DFT results

Compound & Case & Functional & Remark & Activation barrier (from the adsorbed state) [eV] & Transition-state energy (relative to the separated reactants) [eV] & Reverse barrier (from the adsorbed products) [eV] \\
\hline
α-cristobalite SiO2(101) with 4.9 single silanols per nm² & reaction OH* + MeSO3H → O3SMe* + H2O (surface group's replacement), 1.63 nm² cell & ωB97M-V//r2SCAN+rVV10 & not checked against measurements & 0.86 & -0.14 & 0.70 \\